r²SCAN gives Nb24O25(100) surface (space group Pm-3m, no. 221) a surface energy γ of 1.6 J/m². r²SCAN gives L21 AlNbRu2(111) surface a surface energy γ of 3.3 J/m². r²SCAN+rVV10 gives AsTc2V(110) surface (space group Fm-3m, no. 225) a surface energy γ of 2.4 J/m². r²SCAN gives the (010) surface of Ag24RuSb7O32 (space group C2) (remark: may be polar) a surface energy γ of 0.8 J/m². r²SCAN predicts that alpha-GaLiO2(10-17) surface (space group R-3m, no. 166) has a surface energy γ of 1.0 J/m². r²SCAN gives the (100) surface of Tm3Rh4Ge13 (space group Pm-3n) a surface energy γ of 1.1 J/m². PBEsol predicts that B2MoOs(011) surface (space group Imm2, no. 44) has a surface energy γ of 3.2 J/m². r²SCAN gives BiPd5Pt4(001) surface (space group I4/mmm, no. 139) a surface energy γ of 1.2 J/m². r²SCAN+rVV10 gives Ac2Cl5CuLa4O13W2(010) surface (space group P-1, no. 2) a surface energy γ of 0.7 J/m². r²SCAN predicts that ThCr2Si2-type As2BaRu2(001) surface (alternate slab termination) has a surface energy γ of 0.9 J/m². r²SCAN gives LiN6NaZr4(2-1-14) surface (space group P3112, no. 151) a surface energy γ of 1.1 J/m². r²SCAN predicts that the (001) surface of Ba2PtScO3 (space group P4/nmm) has a surface energy γ of 0.5 J/m². r²SCAN gives Ge3O12Te2(110) surface (space group P213, no. 198) a surface energy γ of 1.1 J/m². r²SCAN+rVV10 gives Ba2Cu2LaSi2(0001) surface (space group R-3m, no. 166) a surface energy γ of 0.4 J/m². r²SCAN gives Al2GeSe(120) surface (space group Pna21, no. 33) a surface energy γ of 0.7 J/m². r²SCAN predicts that AlN6W3(11-23) surface (space group P63/mcm, no. 193) has a surface energy γ of 1.2 J/m². r²SCAN+rVV10 predicts that Ag2GaInSe2Te2(11-1) surface (space group C2, no. 5) has a surface energy γ of 0.4 J/m². r²SCAN gives the (10-12) surface of TmPtAs (space group P-6m2) a surface energy γ of 1.2 J/m². PBEsol predicts that the (100) surface of AcNiC2 (space group Amm2) (no spin) has a surface energy γ of 1.4 J/m². r²SCAN predicts that CaCu5-type Cu5Y(11-20) surface has a surface energy γ of 1.6 J/m². r²SCAN predicts that P2Zr(112) surface (space group I4/mcm, no. 140) has a surface energy γ of 1.4 J/m². r²SCAN gives AlAuLi(111) surface (space group F-43m, no. 216) a surface energy γ of 0.7 J/m². r²SCAN+rVV10 gives K2Pb2Te3(110) surface (space group I213, no. 199) a surface energy γ of 0.3 J/m². r²SCAN gives GeMg3N(111) surface (space group Pm-3m, no. 221) a surface energy γ of 1.1 J/m².